1. fluorite-type Al2Cu: rev-vdW-DF2 energy of formation -0.21 eV per atom [lab value: Al2Cu (θ, I4/mcm): formation enthalpy = -40.2 kJ/mol]
2. SrAl2PbO6 (space group R32): SCAN (remark: doubtful: it includes the strain energy of another functional's geometry) energy of formation -2.61 eV per atom
3. Hf2Ti2Si3Ge (space group Pm): LAK (remark: doubtful: it includes the strain energy of another functional's geometry) energy of formation -0.66 eV per atom
4. KBiSn2O6 (space group C2/m): r²SCAN+D3(BJ) energy of formation -1.57 eV per atom